DFT results

Crystal; Symmetry; Case; Functional; Remark; Elastic strain energy [meV atom⁻¹]
Pb2SeTe; #26; +1.5% biaxial strain in the (100) plane; DFT-PBEsol; doubtful; 2.623